DFT results

Crystal, Case, Theory, Remark, log10 of the prefactor of molecular desorption in s⁻¹ at 250 °C, Common logarithm of k_des in s⁻¹ for the molecularly adsorbed species leaving intact at 150 °C, Common logarithm of k_des in s⁻¹ for the molecularly adsorbed species leaving intact at 250 °C, Common logarithm of k_des in s⁻¹ for the molecularly adsorbed species leaving intact at 350 °C, Common logarithm of k_des in s⁻¹ for the molecularly adsorbed species leaving intact at 450 °C
β-Si3N4(0001) with 6.0 OH and 6.0 NH per nm², "H2 adsorbed on a full inhibitor layer of (dimethylamino)trimethylsilane (bound by SiMe3(NMe2) + H* → SiC3H9* + C2H7N; 2.0 per nm²), 1.50 nm² cell", transition-state theory on r2SCAN+rVV10, this method missed its lab check on layers' densities and losses; the slab has a lower form, 11.6, 12.4, 12.3, 12.1, 12.0